Computed values

CaAuAs (P-6m2) by DFT (PBEsol) → formation energy per atom -0.8 eV atom⁻¹
ZrTi3Co2Ni2Ge4 (Pm) by r2SCAN+rVV10 → formation energy per atom -0.7 eV atom⁻¹
Rb2Au6SnSi (R3m) by DFT (PBEsol) → formation energy per atom -0.2 eV atom⁻¹
RuRh$_{2}$Pt (I-4m2) by r2SCAN meta-GGA → formation energy per atom 0.0 eV atom⁻¹
Sb2Ga2STe4Se (Cm) by PET-MAD-S 1.6 (machine-learned potential) (remark: doubtful: it includes the strain energy of another functional's geometry) → formation energy per atom -0.3 eV atom⁻¹
Ga2AlNAs2 (P3m1) by r2SCAN-L (remark: doubtful: it includes the strain energy of another functional's geometry) → formation energy per atom -0.3 eV atom⁻¹
BaIrPtO$_{6}$ (P312) by optB86b-vdW (remark: doubtful: it includes the strain energy of another functional's geometry) → formation energy per atom -1.3 eV atom⁻¹
CsTlO2 (R-3m) by WC (remark: doubtful: it includes the strain energy of another functional's geometry) → formation energy per atom -1.0 eV atom⁻¹
InAlTe$_{3}$ (P2$_{1}$/c) by PBEsol+D3(BJ) (remark: doubtful: it includes the strain energy of another functional's geometry) → formation energy per atom -0.2 eV atom⁻¹
Ca$_{4}$CuSe$_{5}$ (Immm) by DFT (PBEsol) → formation energy per atom -1.5 eV atom⁻¹
Hf$_{4}$ZrS$_{5}$Se$_{5}$ (Cm) by MACE-MPA-0+D3(BJ) (machine-learned potential) → formation energy per atom -1.5 eV atom⁻¹
Sr2CaCr3Ni3P6 (F222) by MACE-MPA-0 (machine-learned potential) → formation energy per atom -0.8 eV atom⁻¹